Calculated properties

Q: What does HSE06 on r2SCAN geometries give for an In atom (bonded to 4 O; 3.61 Å from the defect) at interstitial H (charge -1; as H on metal; nearest metals Ga at 1.7 Å, Zn at 1.7 Å, Zn at 3.4 Å, In at 3.6 Å and Zn at 3.6 Å) in low-density amorphous InGaZnO4 (4.75 g/cm³) (remark: such values missed their lab check, which had only other elements; a learned potential made the glass; usually not the lowest form at this charge)?
A: The C_Q(¹¹⁵In) is 396 MHz.

Task: estimate the LAK on r2SCAN geometries result for an In atom (bonded to 5 O; 2.75 Å from the defect) at an O vacancy holding one H (charge +1; as H on metal; the missing O was bonded to 4 In; nearest metals In at 2.0 Å, In at 2.1 Å, In at 2.2 Å, In at 2.8 Å and In at 3.7 Å) in amorphous In-Ga-Zn oxide (In:Ga:Zn = 4:1:1) (remark: such values missed their lab check, which had only other elements; a learned potential made the glass).
Answer: C_Q(¹¹⁵In) -273 MHz

Q: What does DFT (r2SCAN) give for an In atom (bonded to 6 O; 3.36 Å from the defect) at interstitial H (charge -1; as H on metal; nearest metals In at 1.8 Å, In at 2.0 Å, In at 2.2 Å, In at 3.0 Å and In at 3.4 Å) in amorphous-phase In2O3 (remark: such values missed their lab check, which had only other elements; a learned potential made the glass; usually not the lowest form at this charge; includes a lasting rearrangement of the glass)?
A: The C_Q(¹¹⁵In) is -201 MHz and the electric field gradient asymmetry parameter is 0.78.

Q: What does LAK on r2SCAN geometries give for an In atom (bonded to 5 O; 2.79 Å from the defect) at an O vacancy holding one H (charge +1; as H on metal; the missing O was bonded to 3 In; nearest metals In at 1.9 Å, In at 2.2 Å, In at 2.8 Å, In at 3.3 Å and In at 3.6 Å) in amorphous multicomponent oxide with In, Ga and Zn cations in a mole ratio of 10:1:1 (remark: such values missed their lab check, which had only other elements; a learned potential made the glass)?
A: The C_Q(¹¹⁵In) is 310 MHz.

Q: What does HSE06 on r2SCAN geometries give for an In atom (bonded to 5 O at 2.06 to 2.26 Å) in a-In-Ga-O (cation ratio In:Ga = 3:1) (defect-free quenched configuration #4) (remark: such values missed their lab check, which had only other elements; a learned potential made the glass)?
A: The C_Q(¹¹⁵In) is -201 MHz.

Q: What does DFT (r2SCAN) give for an In atom (bonded to 6 O; 2.63 Å from the defect) at interstitial H (charge +1; as a hydroxyl; nearest metals Ga at 2.4 Å, In at 2.6 Å, In at 2.6 Å, Zn at 2.7 Å and In at 2.8 Å) in amorphous multicomponent oxide with In, Ga and Zn cations in a mole ratio of 3:1:2 (remark: such values missed their lab check, which had only other elements; a learned potential made the glass)?
A: The C_Q(¹¹⁵In) is -138 MHz and the electric field gradient asymmetry parameter is 0.47.

Q: What does HSE06 on r2SCAN geometries give for an In atom (bonded to 5 O at 2.06 to 2.23 Å) in a-In-Ga-O (cation ratio In:Ga = 1:2) (defect-free quenched configuration #1) (remark: such values missed their lab check, which had only other elements; a learned potential made the glass)?
A: The C_Q(¹¹⁵In) is 279 MHz.

Q: What does HSE06 on r2SCAN geometries give for an In atom (bonded to 6 O; 2.66 Å from the defect) at interstitial H (charge -1; as a hydroxyl; nearest metals Zn at 2.0 Å, In at 2.4 Å, In at 2.7 Å, In at 2.7 Å and In at 3.0 Å) in a-In-Zn-O (cation ratio In:Zn = 1:1) (remark: such values missed their lab check, which had only other elements; a learned potential made the glass; metals trap two of the electrons, and in HSE06 such forms are almost never as stable as charge +1)?
A: The C_Q(¹¹⁵In) is -197 MHz.

Task: estimate the LAK on r2SCAN geometries result for an In atom (bonded to 5 O and 1 H; to 6 O without the defect; 2.05 Å from the defect) at an O vacancy holding one H (charge -1; as H on metal; the missing O was bonded to 4 In; nearest metals In at 2.1 Å, In at 2.3 Å, In at 2.3 Å, In at 2.6 Å and Ga at 3.1 Å) in a-In-Ga-O (cation ratio In:Ga = 1:1) (remark: such values missed their lab check, which had only other elements; a learned potential made the glass; it may ionize in a larger cell; metals trap two of the electrons, and in HSE06 such forms are almost never as stable as charge +1).
Answer: C_Q(¹¹⁵In) 191 MHz

Task: estimate the r2SCAN with semicore states result for an In atom (bonded to 6 O at 2.10 to 2.50 Å) in a-In-Zn-O (cation ratio In:Zn = 5:1) (defect-free quenched configuration #1) (remark: such values missed their lab check, which had only other elements; a learned potential made the glass).
Answer: C_Q(¹¹⁵In) 146 MHz

Q: What does LAK on r2SCAN geometries give for an In atom (bonded to 5 O; 3.64 Å from the defect) at interstitial H (charge -1; as H on metal; nearest metals In at 1.8 Å, Zn at 2.3 Å, In at 2.8 Å, Zn at 3.0 Å and Zn at 3.1 Å) in amorphous multicomponent oxide with In, Ga and Zn cations in a mole ratio of 4:2:3 (remark: such values missed their lab check, which had only other elements; a learned potential made the glass; usually not the lowest form at this charge)?
A: The C_Q(¹¹⁵In) is 305 MHz.

Task: estimate the DFT (r2SCAN) result for an In atom (bonded to 5 O; 3.25 Å from the defect) at an O vacancy (charge 0; the missing O was bonded to 2 In and 2 Zn; nearest metals Zn at 1.7 Å, In at 1.8 Å, In at 2.0 Å, Zn at 2.4 Å and Zn at 3.1 Å) in amorphous multicomponent oxide with In, Ga and Zn cations in a mole ratio of 5:1:6 (remark: such values missed their lab check, which had only other elements; a learned potential made the glass).
Answer: C_Q(¹¹⁵In) -155 MHz and electric field gradient asymmetry parameter 0.58

Q: What does HSE06 on r2SCAN geometries give for an In atom (bonded to 5 O at 2.07 to 2.31 Å) in a-In-Zn-O (cation ratio In:Zn = 2:1) (defect-free quenched configuration #1) (remark: such values missed their lab check, which had only other elements; a learned potential made the glass)?
A: The C_Q(¹¹⁵In) is 399 MHz.

Task: estimate the HSE06 on r2SCAN geometries result for an In atom (bonded to 6 O; 2.72 Å from the defect) at interstitial H (charge +1; as a hydroxyl; nearest metals Zn at 2.5 Å, Zn at 2.5 Å, In at 2.7 Å, In at 2.9 Å and Zn at 3.1 Å) in a-In-Zn-O (cation ratio In:Zn = 1:2) (remark: such values missed their lab check, which had only other elements; a learned potential made the glass; includes a lasting rearrangement of the glass).
Answer: C_Q(¹¹⁵In) -182 MHz